DFT results

crystal & space group & system & method & remark & calculated E_gap [eV] & lab value \\
\hline
SrCaAl & P4/nmm & - & HSE & - & 0.00 & - \\
CdYAl4 & Immm & - & GGA-PBEsol & - & 0.00 & - \\
ordered AlAs0.2Sb0.8 & R3m & [0001], [11-20] shear strain component = +2.25% & HSE & - & 1.09 & - \\
CdAgCl3 & P-31m & - & HSE12s & doubtful: it relaxed to a cell whose proportions differ from the given one's by over 8% & 4.01 & - \\
InAlP2 & P-4m2 & - & GGA-PBEsol & - & 1.50 & Al0.5In0.5P (alloy, F-43m): smallest direct gap = 2.61 eV (film, 6e+17 carriers per cm³, p-type cladding layer in laser structure, photoreflectance) \\
Ba2Nb2O7 & C2/m & +3% uniaxial deformation along [010] & HSE & - & 5.77 & - \\
CaLaZn4 & F-43m & - & GGA-PBEsol & - & 0.00 & - \\
CsRbThSnS4 & P2/m & - & B1WC & - & 2.23 & - \\
ordered In0.2Al0.8P & Cm & - & HSE & - & 2.21 & - \\
Mg2Zn4S3Se3 & P2/m & - & HSE & - & 0.69 & - \\
LuOH & R-3m & - & PBE0-1/3 & - & 5.38 & - \\
TiMo5 & P2/m & - & HSE03 & - & 0.00 & - \\